rhombohedral Bi₂YLa (R3̄m), P_Bi defect, 1 in 14
functional: r²SCAN+SOC
DOS near EF (about ±0.4 eV): 0.185 states/eV per atom

Zr8Au (I4/mmm), (001) surface, 8.4 Å film
functional: HSE06
work function: 3.54 eV